{"formula": "AuRu5", "sg": "P4/mmm", "xc": "PBEsol", "density of states within about 0.2 eV of the Fermi level [states/eV per atom]": 1.089, "shear modulus (Hill average) [GPa]": 148.8, "Young's modulus (Hill average) [GPa]": 381.8, "elastic constant C11 [GPa]": 552.8, "elastic constant C12 [GPa]": 123.0, "elastic constant C13 [GPa]": 218.0}
{"formula": "BiSc2Y2S3", "sg": "Cmmm", "xc": "HSE06", "remark": "without LO-TO splitting", "highest zone-center phonon [cm⁻¹]": 333}
{"formula": "Sn8S4SeTe3", "sg": "C2/m", "case": "+2% uniaxial strain along [001]", "xc": "r2SCAN", "volume [Å³ per atom]": 28}
{"formula": "C4H6S", "sg": "C2/c", "xc": "rVV10", "formation energy [eV per atom]": 0.0}
{"formula": "NaCaYF6", "sg": "P3", "xc": "PBEsol", "formation energy [eV per atom]": -3.8}
{"formula": "TaScBa2O6", "sg": "P4/mmm", "case": "-1.5% uniaxial strain along [001], other dimensions held", "xc": "PBEsol", "energy relative to the unstrained cell [meV/atom]": 3.068, "uniaxial stress, positive in tension [GPa]": -4.481}
{"formula": "CoCsS2", "sg": "Immm", "xc": "r2SCAN", "lattice constant a [Å]": 5.371, "lattice constant b [Å]": 7.185, "lattice constant c [Å]": 12.15, "density [g/cm³]": 3.627, "mean distance to the nearest neighbour [Å]": 2.537}
{"formula": "CuLa2N3", "sg": "Immm", "case": "-1.2% biaxial strain in the (100) plane", "xc": "HSE06", "magnetic moment [μB per atom]": 0.0}
{"formula": "Bi3ScSb2S9", "sg": "P3m1", "xc": "MACE-MPA-0+D3(BJ) (machine-learned potential)", "bulk modulus [GPa]": 36}
{"formula": "CdBeSi2As4", "sg": "I-4", "xc": "PBEsol", "theoretical smallest direct gap [eV]": 1.156}
{"formula": "Ag2SiS2Se", "sg": "Imm2", "xc": "PBEsol", "theoretical band gap [eV]": 0.3}
{"formula": "Ba3NiO4", "sg": "R-3c", "case": "+2% uniaxial strain along [0001], other dimensions held", "xc": "HSE06", "largest spin moment on one atom [μB]": 1.486}